Compound	Symmetry	Case	Method	Remark	Result
full-Heusler Co2FeAl	-	Ru-on-Co substitution (Ru_{Co}), 12.5% Ru-doped	DFT-r2SCAN	-	lattice constant a 5.702 Å; mean distance from the doped site to its 8 nearest neighbours 2.503 Å; change in volume per atom 2.281 %
Ga4Al3N7	Cm	-	DFT-r2SCAN	-	lattice constant a 13.67 Å; lattice constant b 3.144 Å; lattice constant c 7.694 Å
ordered FeS0.5Se0.5	P4mm	Cl-on-S substitution (Cl_{S}), 1 out of 8	r2SCAN+rVV10	doubtful	lattice constant a 3.601 Å; lattice constant c 5.212 Å; change in volume per atom -0.100 %
1T-TaS2	-	Ru-on-Ta substitution (Ru_{Ta}), 25% Ru-doped	r2SCAN+rVV10	-	lattice constant a 3.360 Å; lattice constant c 5.937 Å; mean distance from the doped site to its 6 nearest neighbours 2.422 Å; change in volume per atom -0.573 %
TcBr3	Pmmn	W-on-Tc substitution (W_{Tc}), 25% W-doped	r2SCAN+rVV10	-	lattice constant a 5.808 Å; lattice constant b 11.30 Å; lattice constant c 6.564 Å; mean distance from the doped site to its 7 nearest neighbours 2.545 Å; change in volume per atom 1.973 %
ordered ScAs0.25Sb0.75	Cmmm	Bi-on-As substitution (Bi_{As}), 1 out of 4	DFT-r2SCAN	-	lattice constant a 8.233 Å; lattice constant b 11.64 Å; lattice constant c 4.106 Å; mean distance from the doped site to its 6 nearest neighbours 2.970 Å; change in volume per atom 1.744 %
Fe3Rh4Cu	P4/mmm	Ni-on-Cu substitution (Ni_{Cu}), 1 out of 4	DFT-PBEsol	-	lattice constant a 4.180 Å; lattice constant c 5.883 Å; mean distance from the doped site to its 8 nearest neighbours 2.559 Å; change in volume per atom -0.308 %
SnGe6Se3Te4	Cm	Al-on-Sn substitution (Al_{Sn}), 1 out of 4	DFT-PBEsol	-	lattice constant a 7.270 Å; lattice constant b 4.091 Å; lattice constant c 23.41 Å; mean distance from the doped site to its 6 nearest neighbours 2.828 Å; change in volume per atom -1.101 %
BaGa2Ge2	P-3m1	Cu substituting for Ge, 25% Cu	DFT-r2SCAN	-	lattice constant a 4.314 Å; lattice constant c 7.608 Å; mean distance from the doped site to its 4 nearest neighbours 2.486 Å; change in volume per atom -1.248 %
Ga2AlN3	Pm	-	DFT-HSE06	-	lattice constant a 5.452 Å; lattice constant b 3.150 Å; lattice constant c 7.713 Å
chalcopyrite CdGeP2	-	Pt-on-Ge substitution (Pt_{Ge}), 1 out of 8	DFT-r2SCAN	-	lattice constant a 5.775 Å; lattice constant c 10.75 Å; mean distance from the doped site to its 4 nearest neighbours 2.295 Å; change in volume per atom -0.270 %
LiTlSSe	I212121	Zn-on-Li substitution (Zn_{Li}), 25% Zn-doped	DFT-r2SCAN	-	lattice constant a 5.849 Å; lattice constant b 5.953 Å; lattice constant c 11.92 Å; mean distance from the doped site to its 4 nearest neighbours 2.399 Å; change in volume per atom 1.892 %